Cu2CoGeSe4 (I-42m): theory against experiment

Density. Calculations give 5.806 g/cm³ with DFT (PBEsol) and 5.59 g/cm³ with DFT (r2SCAN). In the lab it is 5.55 g/cm³ (tetragonal) and 5.57 g/cm³ (tetragonal, X-ray density).